tetragonal perovskite barium plumbate ((100) biaxial strain, ε$_∥$ = +2%, ε$_⊥$ = 0) was studied in DFT (r2SCAN), where its average nearest-neighbor distance ⟨d$_{NN}$⟩ equals 2.312 Å, its smallest first-neighbour distance of barium equals 2.814 Å and its distance from barium to the furthest atom in its first coordination sphere equals 3.069 Å.
Within DFT (r2SCAN), W$_5$Nb$_3$ (P$\bar{4}$m2) (in the W$_5$Mo$_3$ lattice) is found to have an average nearest-neighbor distance ⟨d$_{NN}$⟩ of 2.591 Å and a mean first-shell distance ⟨R⟩ for the Nb site of 2.861 Å.
Within DFT (r2SCAN), hexagonal gallium(III) phosphide ((11$\bar{2}$0) biaxial strain, ε$_∥$ = +1.5%, ε$_⊥$ = 0) is found to have an average nearest-neighbor distance ⟨d$_{NN}$⟩ of 2.376 Å, a smallest first-neighbour distance of phosphorus of 2.376 Å and a distance from phosphorus to the furthest atom in its first coordination sphere of 2.400 Å.
wurtzite beryllia (P6$_3$mc) (+1.8% shear deformation between [0001] and [1$\bar{1}$00]) was studied in DFT (r2SCAN), where its average nearest-neighbor distance ⟨d$_{NN}$⟩ equals 1.640 Å, its smallest first-neighbour distance of beryllium equals 1.639 Å and its distance from beryllium to the furthest atom in its first coordination sphere equals 1.654 Å.